Calculated properties

compound  space group  theory  ΔE_f [eV atom⁻¹]
orthorhombic Ca3 Co1 Mn2 P6 Ru3  F222  MACE-MPA-0 (machine-learned potential)  -0.87
tetragonal Ru2 Si4 Ta1 Ti1  P4mm  r2SCAN-L  -0.31
monoclinic Mg2 Se3 Te1 Zn2  C2  GGA-PBEsol  -0.84
Au6Si  R-3m  r²SCAN  0.14